Calculated properties

Calculations on CdAgCu in Imma, orthorhombic with PBEsol yield a longest Cd bond length in the first coordination shell of 3.245 Å.